{"formula": "tetragonal ReHf2B2", "sg": "P4/mbm, #127", "case": "(211) surface", "xc": "r2SCAN", "surface energy σ [J/m2]": 3.2}
{"formula": "orthorhombic ZnLiI3", "sg": "Cmc2_1, #36", "case": "(190) surface", "xc": "r2SCAN+rVV10", "remark": "perhaps lowered by a distortion", "surface energy σ [J/m2]": 0.2}
{"formula": "K2Cu2SnTe4", "sg": "Fmm2", "case": "(110) surface", "xc": "r2SCAN+rVV10", "surface energy σ [J/m2]": 0.3}
{"formula": "orthorhombic FeZrSi", "sg": "Pnma, #62", "case": "(101) surface", "xc": "r2SCAN+rVV10", "surface energy σ [J/m2]": 2.5}
{"formula": "Zr3Ti5N8", "sg": "R-3m", "case": "(01-12) surface", "xc": "r2SCAN", "surface energy σ [J/m2]": 1.5}
{"formula": "Sc3C", "sg": "P-3m1", "case": "(01-13) surface", "xc": "r2SCAN+rVV10", "surface energy σ [J/m2]": 1.4}
{"formula": "Ga3AlN4", "sg": "Pm", "case": "(010) surface", "xc": "r2SCAN+rVV10", "surface energy σ [J/m2]": 2.4}
{"formula": "TbNi2Ge2", "sg": "I4/mmm", "case": "(116) surface, no spin", "xc": "r2SCAN", "surface energy σ [J/m2]": 1.4}